Computed values

## rutile-type SiO2, P = 6 GPa
non-SCC DFTB (tight binding) results
ΔH relative to I4/mmm: -189.9 meV atom⁻¹

## lambda-Ta2O5 in Pbam, at 10 GPa
PBEsol results
ΔH relative to I4/mmm: -530.8 meV atom⁻¹